| crystal | case | method | remark | Bader partial charge on the reacting Ta atom in the transition-state structure [e] | Bader partial charge on the reacting N atom in the transition-state structure [e] |
|---|---|---|---|---|---|
| bare cubic TaN(100), distorted | reaction hexyne → C6H10* (in which its C bonds to the surface's N; hexyne = 3-hexyne), cell footprint 1.54 nm² | r2SCAN+rVV10 | a structure isn't fully relaxed; the ideal slab's distortion is peculiar to this cell | 1.88 | -1.56 |